Simulation summary

r²SCAN on r²SCAN+rVV10 geometries predicts that a surface Mo atom (bonded to 10 Mo, and to C and Ga of the adsorbate; 0.1 Å above the adsorbate-free surface's top heavy atom; one of 3 alike) beside intact adsorbed GaMe3 on clean Mo(110) (coverage 0.89 per nm²) (remark: at best metastable, as a reacted form is lower) has a ground-state Bader charge of Mo of 0.11 e and a Bader charge on core-ionised Mo, counting the hole's positive charge of -0.34 e.

optB88-vdW//r²SCAN+rVV10 predicts that methoxo(methyl)bis(methylcyclopentadienyl)hafnium adsorbed on a full inhibitor layer of (dimethylamino)trimethylsilane (bound by SiMe3(NMe2) → SiC5H14N* + ½ H2; 1.9 per nm²), less one molecule per cell, on clean Ru(0001) (1.57 nm² cell) (remark: not checked against measurements) has an energy change on adsorption of the intact molecule (negative if bound) of -1.32 eV.

RPBE//rev-vdW-DF2 gives SiCl adsorbed on the Si-terminated CoSi2(111) surface pre-covered by 10.8 O nm⁻² (1.12 nm² cell) (remark: the same calculation in rev-vdW-DF2 missed its lab check on clean surfaces; the surface itself rearranges; the layer rearranges into a lower form than its reference; an adsorbed state may be short-lived; the layer has a lower arrangement that the search missed; may include a further rebuilding of the surface) a formation energy relative to SiH4(g), HCl(g) and H2(g) of -0.59 eV and a change in adsorption energy relative to the clean surface (positive = weaker binding) of 0.60 eV.

LDA predicts that rock salt Al0.67Sc0.33N with Mg on 2.08% of the cation sites and Ti on 2.08% of the cation sites (stress-free, one quasi-random Al30Sc16TiMgN48 cell) (remark: the same calculation in r2SCAN+rVV10 missed its lab check) has an energy relative to the wurtzite phase of -11.3 meV per formula unit.

transition-state theory on optB88-vdW//r²SCAN+rVV10 predicts that MoO2Cl2 adsorbed on a full inhibitor layer of (dimethylamino)trimethylsilane (bound by SiMe3(NMe2) + H* → SiC3H9* + C2H7N; 3.4 per nm²) on amorphous InGaZnO4 with 6.9×10¹⁴ OH/cm² (1.16 nm² cell, gas at 10 Pa) (remark: not checked against measurements; one patch of a glass that a learned potential made; the slab has a lower form; with estimated vibrations) has a log₁₀ of the equilibrium fractional surface coverage of the undissociated molecule at 400 °C, reactions excluded of -10.3.

HSE06//r²SCAN+rVV10 gives the removal of one surface atom as ZnF2(g) on hydroxylated wurtzite ZnO(0001), with 5.6 bridging OH per nm², after replacing 3.7 OH per nm² by F (1.08 nm² cell) (remark: not checked against measurements; an upper bound; the polar slab has an unscreened field) a ΔE_removal at the most favorable site found, with any ligands drawn from the surface of 3.55 eV.

ωB97M-V/C-PCM//B3LYP-D4 predicts that neutral Sn–O bond hydrolysis in Sn(OH)2F–OSn(OH)3 (SnO2 cluster model) in water (3 further explicit waters, in pure water, hydrolysis) (remark: this method missed its lab check; the metal has fewer neighbors than in many solids, so may react far more easily than its film; the metal may hold too few waters; ωB97M-V's barriers on metals are below measured ones; forms with a further bridge, which can be much lower, were left out) has a ΔG‡ at 25 °C (maximum rise in G from the reactants or any prior minimum) of 38.8 kJ/mol and a log10(k_Eyring/s⁻¹) per bond at 25 °C in pure water of 6.0.

r²SCAN+rVV10 gives single manganese atom on free-standing graphene with a divacancy whose 4 rim carbons each carry one H (remark: not checked against measurements; a trap on the path costs more to leave; assumes that the spin changes freely) a ΔE‡ for passage through the sheet, relative to the landing site of 0.56 eV.

CCSD(T)//PBE0-D3(BJ) gives the gas-phase reaction ZnCp2 + H2O → ZnCp(OH) + CpH (remark: not checked against measurements; the barrier from the reactants' complex may be much higher) a ΔH^‡ at 298 K for one step, referenced to isolated reactants of 35.8 kJ/mol.

DD-r²SCAN predicts that hafnium in an interstitial position in diamond cubic Si (net spin 3 μB at charge +1 and 2 μB at charge 0) (remark: the spin is unsure; such values missed their lab check) has an emission FWHM at 0 K for electron capture in charge state +1 of 0.09 eV and an emission bandwidth at 0 K for hole capture by a center of charge 0 of 0.10 eV.

HSE06+rVV10 on r²SCAN+rVV10 geometries predicts that one Cr atom on free-standing monolayer 1T-HfS2 with one S vacancy in the upper face (remark: not checked against measurements; assumes that the spin changes freely) has an activation energy for passing through the sheet from above, starting from the landing site of 2.28 eV and an activation energy for passing through the sheet from below, starting from the landing site of 2.29 eV.

RPBE gives the (111)/(110) interphase boundary between fcc rhodium and CsCl-structure RuSi (listed from the bottom up, matched at 15:8 surface cells, strained by up to 1.1%, close-packed rows parallel) (remark: the same calculation in r2SCAN missed its lab check; an idealized interface) an adhesion work of RuSi atop Rh of 3.21 J/m^2.

HSE06-D3(BJ)//r²SCAN+rVV10 predicts that the reaction O-H* + InCl3 → O-InCl2* + HCl (first ligand exchange) on OH-terminated α-cristobalite SiO2(101) with 4.9 OH nm⁻² as single silanols (1.63 nm² cell) has a slab LUMO energy relative to vacuum after the reaction step (any gaseous product removed) of -2.71 eV.

HSE06 ΔSCF on r²SCAN geometries gives an O atom (neighbours Zn at 1.88 Å (which has 4 O), Ga at 1.90 Å (4 O), Zn at 1.96 Å (4 O), Zn at 2.04 Å (4 O)) in non-crystalline In–Ga–Zn oxide with [In]:[Ga]:[Zn] = 5:1:3 (defect-free, quenched sample 2) (remark: not checked against measurements; a learned potential made the glass) a core-electron binding energy shift ΔCEBE of O 1s from the O mean in the defect-free film of 0.81 eV.

HSE06-D3(BJ)//r²SCAN+rVV10 predicts that the reaction Mg* + 2 F* + SiCl4(g) → Mg vacancy + MgFCl(g) + SiFCl3(g) at a top Mg atom (originally bonded to 5 F) on (110)-oriented MgF2 surface (1.58 nm² cell) (remark: r2SCAN+rVV10 missed its lab check on which materials etch) has an overall reaction energy per atom removed of 5.25 eV.

r²SCAN-D4//ωB97X-D3(BJ) predicts that gaseous ReF3 (name: rhenium trifluoride) (remark: not checked against measurements) has an ionisation energy (vertical) of 8.86 eV, an adiabatic ionization potential of 8.77 eV, an EA_vert of 0.75 eV, an adiabatic electron affinity EA_ad of 1.75 eV and an anion VDE of 2.11 eV.

harmonic transition-state theory on rev-vdW-DF2 gives the reaction Al(CH3)3* → Al(CH3)2* + CH3* on Al-terminated RuAl(100) (remark: this method missed its lab check on barriers) a log10 kf(200 °C) in s⁻¹ of 3.7, a log10 kf(300 °C) in s⁻¹ of 5.4, a log10 kf(400 °C) in s⁻¹ of 6.6, a log₁₀(k_−1/s⁻¹), reverse step, per site with θ = 1 for each reacting adsorbate, T = 300 °C of 7.6 and a log10 of the reaction probability per gas-surface collision at 300 °C of -1.0.

r²SCAN gives Al-site Co at the symmetric tilt grain boundary with (112) boundary plane and [1-10] tilt axis in θ-CuAl2 (substituting for Al 0.3 Å from the boundary plane, one solute atom per 0.83 nm²) (remark: not checked against measurements; it has split into two defects; the solute relaxes over 1 Å off that site) a segregation energy relative to a substitutional site in bulk CuAl2 (negative = favorable segregation) of -1.37 eV.

r²SCAN gives boron on the silicon site in 4H-SiC (4H polytype, charge -1, on the Si site with 4 C at 1.89 to 1.90 Å) (remark: such values missed their lab check) an initial-state EB(defective) − EB(pristine) for C 1s, averaged over 4 atoms 1.8 Å from the defect center of -0.58 eV.

r²SCAN+rVV10 predicts that Ni_5 on clean β-Si3N4(0001) (unreacted with the surface) (remark: this method missed its lab check; the surface is metastable, as it has a lower form) has an energy of the heaped or upright form less the flat-lying form of 0.70 eV.

HSE06 on r²SCAN geometries gives an H atom (neighbours Zn at 1.67 Å (which has 3 O), Zn at 1.81 Å (3 O); nearest O at 2.84 and 2.84 Å) at an O vacancy holding two H (charge +2; as one H on metal and a hydroxyl; the missing O was bonded to 1 In and 3 Zn; nearest metals Zn at 2.0 Å, Zn at 2.3 Å, Zn at 2.4 Å, In at 2.4 Å and Zn at 3.2 Å) in a-In-Zn-O (cation ratio In:Zn = 1:3) (remark: such values missed their lab check, which had only other elements; a learned potential made the glass) a C_Q(²H) of 0.039 MHz and a quadrupole asymmetry parameter η of 0.89.

r²SCAN ΔSCF on r²SCAN+rVV10 geometries gives a Cl atom (in Cl3Sn; bonded to Sn, and to Ir of the surface; one of 3 alike) of reacted SnCl4 (split into Cl3Sn (on Ir) and Cl (on Ir)) on clean Ir(111) (coverage 0.98 per nm²) (remark: its lab check passed, but had no case like this; other products may be lower) a Cl 2p3/2 core-level binding energy relative to EF (calibrated against one experimental peak) of 197.67 eV.

a collision-limit estimate on PBE0-D3(BJ) predicts that the gas-phase reaction InH3(PMe3) → InH3 + PMe3 (remark: not checked against measurements) has an upper-bound log10 k(p→∞) at 200 °C, with k in s⁻¹ of 6.8, an upper-bound log10 k(p→∞) at 300 °C, with k in s⁻¹ of 8.5 and an upper-bound log10 k(p→∞) at 400 °C, with k in s⁻¹ of 9.8.

r²SCAN predicts that an In atom (neighbours O at 2.06, 2.13, 2.14, 2.19, 2.26 and 2.53 Å; nearest metal Ga at 3.07 Å; 4.97 Å from the defect) at an O vacancy holding one H (charge 0; as H on metal; the missing O was bonded to 2 In and 2 Ga; nearest metals In at 1.7 Å, Zn at 1.8 Å, Ga at 2.2 Å, Ga at 3.2 Å and Ga at 3.6 Å) in non-crystalline In–Ga–Zn oxide with [In]:[Ga]:[Zn] = 2:3:1 (remark: a learned potential made the glass; it may ionize in a larger cell; this form is never the stable one in HSE06) has a s-channel spin population in the atom's projector augmented-wave sphere of 0.004 electrons, a np↑ − np↓ within the atomic PAW sphere of 0.001 electrons and a nd↑ − nd↓ in the atom's PAW sphere of 0.000 electrons.